Calculated properties

With DFT (r2SCAN), we obtain for an additional cobalt atom in the amorphous ZnSnO3 matrix (charge state q = +2, arithmetic mean over cells) (remark: a learned potential made the glass) a Bader net charge q_B of Co at the top of the migration barrier of 1.25 e, a net spin moment at the transition state of migration of 3 Bohr magnetons, a first-neighbor distance of Co at the saddle point for migration of 1.90 angstrom and a glass strain energy at the top of the migration barrier of 3.34 eV.
Calculations on Co migration by the vacancy mechanism in RhSi (Pnma) (on Si's site, paired with a vacancy of Si, axes b < a < c) with DFT (r2SCAN) yield a net Bader charge of the Co atom in the transition state of 0.25 e, a magnetic moment of Co at the transition state of 2.05 Bohr magnetons, a V_rel (saddle point) of -1.1 Å3, a minimum Co-Si distance at the transition state of 2.24 angstrom and a minimum Co-Rh distance at the transition state of 2.45 angstrom.